DFT results

r2SCAN predicts that the barium niobium oxide BaNb$_{4}$O$_{6}$ in P4/mmm has a √⟨u²⟩ per Cartesian component for Ba at 298 K of 0.080 Å, a √⟨u²⟩ per Cartesian component for Nb at 298 K of 0.052 Å and a √⟨u²⟩ per Cartesian component for O at 298 K of 0.071 Å.
r2SCAN predicts that L10 AuFe has a √⟨u²⟩ per Cartesian component for Fe at 298 K of 0.089 Å and a √⟨u²⟩ per Cartesian component for Au at 298 K of 0.082 Å.
r2SCAN predicts that the aluminum tantalum oxide AlTa$_{2}$O$_{6}$ in P4$_{2}$/mnm has a √⟨u²⟩ per Cartesian component for Al at 298 K of 0.059 Å, a √⟨u²⟩ per Cartesian component for Ta at 298 K of 0.054 Å and a √⟨u²⟩ per Cartesian component for O at 298 K of 0.068 Å.
r2SCAN gives UPtGa in P-62m a √⟨u²⟩ per Cartesian component for U at 298 K of 0.075 Å, a √⟨u²⟩ per Cartesian component for Pt at 298 K of 0.080 Å and a √⟨u²⟩ per Cartesian component for Ga at 298 K of 0.083 Å.
r2SCAN predicts that B$_{6}$Na$_{2}$O$_{11}$Zn in C2/c has a √⟨u²⟩ per Cartesian component for Na at 298 K of 0.128 Å, a √⟨u²⟩ per Cartesian component for Zn at 298 K of 0.139 Å, a √⟨u²⟩ per Cartesian component for B at 298 K of 0.095 Å and a √⟨u²⟩ per Cartesian component for O at 298 K of 0.112 Å.
r²SCAN+U gives the chromium tin oxide CrSnO$_{4}$ in C2/m a √⟨u²⟩ per Cartesian component for Cr at 298 K of 0.056 Å, a √⟨u²⟩ per Cartesian component for Sn at 298 K of 0.055 Å and a √⟨u²⟩ per Cartesian component for O at 298 K of 0.071 Å.
r²SCAN+rVV10 gives layered double perovskite CdCl$_{12}$Cs$_{4}$Sb$_{2}$ a √⟨u²⟩ per Cartesian component for Cs at 298 K of 0.184 Å, a √⟨u²⟩ per Cartesian component for Cd at 298 K of 0.125 Å, a √⟨u²⟩ per Cartesian component for Sb at 298 K of 0.130 Å and a √⟨u²⟩ per Cartesian component for Cl at 298 K of 0.193 Å.
r2SCAN predicts that Mg2SeS in P3m1 has a √⟨u²⟩ per Cartesian component for Mg at 298 K of 0.117 Å, a √⟨u²⟩ per Cartesian component for Se at 298 K of 0.111 Å and a √⟨u²⟩ per Cartesian component for S at 298 K of 0.107 Å.
r2SCAN predicts that TlPrMo2O8 in P4/nnc has a √⟨u²⟩ per Cartesian component for Tl at 298 K of 0.171 Å, a √⟨u²⟩ per Cartesian component for Pr at 298 K of 0.081 Å, a √⟨u²⟩ per Cartesian component for Mo at 298 K of 0.086 Å and a √⟨u²⟩ per Cartesian component for O at 298 K of 0.115 Å.
r2SCAN gives tetragonal S$_{2}$Si in I$\bar{4}$2d a √⟨u²⟩ per Cartesian component for Si at 298 K of 0.095 Å and a √⟨u²⟩ per Cartesian component for S at 298 K of 0.110 Å.
r2SCAN gives the silver gold phosphide AgAuP$_{3}$ in C2/m a √⟨u²⟩ per Cartesian component for Ag at 298 K of 0.145 Å, a √⟨u²⟩ per Cartesian component for Au at 298 K of 0.112 Å and a √⟨u²⟩ per Cartesian component for P at 298 K of 0.093 Å.
r²SCAN+rVV10 predicts that the sodium thallium actinium telluride NaTlAc$_{2}$Te$_{4}$ in P2/m has a √⟨u²⟩ per Cartesian component for Na at 298 K of 0.199 Å, a √⟨u²⟩ per Cartesian component for Tl at 298 K of 0.144 Å, a √⟨u²⟩ per Cartesian component for Ac at 298 K of 0.112 Å and a √⟨u²⟩ per Cartesian component for Te at 298 K of 0.118 Å.
r²SCAN+U predicts that the magnesium chromium oxide MgCr$_{2}$O$_{6}$ in Amm2 has a √⟨u²⟩ per Cartesian component for Mg at 298 K of 0.122 Å, a √⟨u²⟩ per Cartesian component for Cr at 298 K of 0.121 Å and a √⟨u²⟩ per Cartesian component for O at 298 K of 0.150 Å.
r2SCAN predicts that CaAl2O4 in P21/m has a √⟨u²⟩ per Cartesian component for Ca at 298 K of 0.070 Å, a √⟨u²⟩ per Cartesian component for Al at 298 K of 0.056 Å and a √⟨u²⟩ per Cartesian component for O at 298 K of 0.063 Å.
r2SCAN gives D024 TiPt3 in P63/mmc a √⟨u²⟩ per Cartesian component for Ti at 298 K of 0.069 Å and a √⟨u²⟩ per Cartesian component for Pt at 298 K of 0.063 Å.
r2SCAN gives SrCaZn2F8 in I-4 a √⟨u²⟩ per Cartesian component for Sr at 298 K of 0.096 Å, a √⟨u²⟩ per Cartesian component for Ca at 298 K of 0.100 Å, a √⟨u²⟩ per Cartesian component for Zn at 298 K of 0.113 Å and a √⟨u²⟩ per Cartesian component for F at 298 K of 0.137 Å.